Computed values

[r²SCAN] Pca2₁ HfO2 with 18.8% Ti on the cation sites, σ = 0, Hf26Ti6O64 SQS (one configuration), monodomain, direction 1 = longest axis, direction 3 = +P defined from the fluorite structure (remark: not checked against measurements): C11 = 150 GPa, C22 = 356 GPa, C33 = 349 GPa, C23 = 87 GPa, C13 = -1 GPa, C12 = 37 GPa
[r2SCAN+rVV10] wurtzite Al0.75Sc0.25N with Mg on 4.17% of the cation sites and Hf on 4.17% of the cation sites, stress-free, one quasi-random Al32Sc12Hf2Mg2N48 cell, single domain (remark: not checked against measurements): C11 = 314 GPa, C12 = 147 GPa, C13 = 131 GPa, C33 = 225 GPa, C44 = 102 GPa
[PBEsol] polar orthorhombic (Pca21) HfO2 with Sc on 3.12% of the cation sites and Ta on 3.12% of the cation sites, stress-free, one quasi-random Hf30ScTaO64 cell, single domain, axis 1 the long one and 3 along the polarization as counted from fluorite (remark: not checked against measurements): C11 = 389 GPa, C22 = 397 GPa, C33 = 388 GPa, C23 = 130 GPa, C13 = 117 GPa, C12 = 151 GPa
[LDA] wurtzite GaN containing 25 at.% scandium relative to total cations, (0001) film, +1% epitaxial strain, one Ga36Sc12N48 SQS supercell, single-domain state (remark: not checked against measurements): C11 = 293 GPa, C12 = 137 GPa, C13 = 121 GPa, C33 = 246 GPa, C44 = 83 GPa
[LDA] aluminum- and germanium-doped Pca2_1 Hf0.5Zr0.5O2 with the two dopants on 6.25% and 3.12% of the cation sites respectively and 1.56% of the O sites vacant for charge compensation, σ = 0, Zr15Hf14Al2GeO63 SQS (one configuration), monodomain, direction 1 = longest axis, direction 3 = +P defined from the fluorite structure (remark: not checked against measurements): C11 = 349 GPa, C22 = 400 GPa, C33 = 407 GPa, C23 = 144 GPa, C13 = 119 GPa, C12 = 147 GPa
[r²SCAN] polar orthorhombic (Pca21) ZrO2 with N on 1.56% of the anion sites and F on 1.56% of the anion sites, zero stress, Zr32O62NF supercell, single domain, axis 1 ∥ long axis, axis 3 ∥ P (fluorite reference) (remark: not checked against measurements): C11 = 357 GPa, C22 = 387 GPa, C33 = 384 GPa, C23 = 128 GPa, C13 = 104 GPa, C12 = 137 GPa
[r²SCAN] polar Pca2₁ Hf0.5Zr0.5O2 containing Ga on 12.5% of cation sites together with compensating O-site vacancies on 3.12% of O sites, σ = 0, Hf14Zr14Ga4O62 SQS (one configuration), monodomain, direction 1 = longest axis, direction 3 = +P defined from the fluorite structure (remark: not checked against measurements; the polar phase is strongly distorted): C11 = 297 GPa, C22 = 361 GPa, C33 = 365 GPa, C23 = 124 GPa, C13 = 86 GPa, C12 = 115 GPa
[PBEsol] wurtzite AlN with Zn on 8.33% of the cation sites and Ta on 4.17% of the cation sites, stress-free, one quasi-random Al42Zn4Ta2N48 cell, single domain (remark: not checked against measurements): C11 = 350 GPa, C12 = 135 GPa, C13 = 112 GPa, C33 = 319 GPa, C44 = 101 GPa
[r2SCAN+rVV10] wurtzite-type AlN with calcium substituted on 16.7% and titanium on 16.7% of the cation sites, (0001) film, -2% epitaxial strain, one Al32Ca8Ti8N48 SQS supercell, single-domain state (remark: not checked against measurements): C11 = 306 GPa, C12 = 149 GPa, C13 = 121 GPa, C33 = 283 GPa, C44 = 74 GPa
[PBEsol] ZrO2:(Al,F) in the polar Pca2₁ phase, 12.5% cation-site Al and 6.25% anion-site F, σ = 0, Zr28Al4O60F4 SQS (one configuration), monodomain, direction 1 = longest axis, direction 3 = +P defined from the fluorite structure (remark: not checked against measurements; the polar phase is strongly distorted; a more distorted form of the stress-free polar phase is lower): C11 = 233 GPa, C22 = 348 GPa, C33 = 340 GPa, C23 = 124 GPa, C13 = 63 GPa, C12 = 99 GPa
[r²SCAN] polar orthorhombic (Pca21) Hf0.5Zr0.5O2 with Si on 6.25% of the cation sites, (001) film at -3% biaxial strain, one quasi-random Hf15Zr15Si2O64 cell, single domain, axis 1 the long one and 3 along the polarization as counted from fluorite (remark: not checked against measurements): C11 = 438 GPa, C22 = 372 GPa, C33 = 362 GPa, C23 = 152 GPa, C13 = 129 GPa, C12 = 194 GPa
[r2SCAN+rVV10] wurtzite AlN containing 8.33 at.% lutetium relative to total cations, (0001) film, -1% epitaxial strain, one Al44Lu4N48 SQS supercell, single-domain state (remark: not checked against measurements): C11 = 383 GPa, C12 = 155 GPa, C13 = 120 GPa, C33 = 355 GPa, C44 = 108 GPa
[PBEsol] wurtzite GaN containing 16.7 at.% lanthanum relative to total cations, (0001) film, 0% epitaxial strain, one Ga40La8N48 SQS supercell, single-domain state (remark: not checked against measurements): C11 = 248 GPa, C12 = 121 GPa, C13 = 100 GPa, C33 = 269 GPa, C44 = 62 GPa
[r²SCAN] polar Pca2₁ ZrO2 containing In on 6.25% of cation sites together with compensating O-site vacancies on 1.56% of O sites, σ = 0, Zr30In2O63 SQS (one configuration), monodomain, direction 1 = longest axis, direction 3 = +P defined from the fluorite structure (remark: not checked against measurements): C11 = 339 GPa, C22 = 377 GPa, C33 = 380 GPa, C23 = 128 GPa, C13 = 104 GPa, C12 = 135 GPa
[r²SCAN] polar orthorhombic (Pca21) Hf0.5Zr0.5O2 with Sc on 12.5% of the cation sites and compensating vacancies on 3.12% of the O sites, (111) film at +2% biaxial strain, one quasi-random Hf14Zr14Sc4O62 cell, single domain, axis 1 the long one and 3 along the polarization as counted from fluorite (remark: not checked against measurements; the polar phase is strongly distorted): C11 = 234 GPa, C22 = 360 GPa, C33 = 359 GPa, C23 = 102 GPa, C13 = 49 GPa, C12 = 80 GPa
[PBEsol] wurtzite AlN containing 33.3 at.% lutetium relative to total cations, (0001) film, +1% epitaxial strain, one Al32Lu16N48 SQS supercell, single-domain state (remark: not checked against measurements): C11 = 262 GPa, C12 = 130 GPa, C13 = 123 GPa, C33 = 191 GPa, C44 = 91 GPa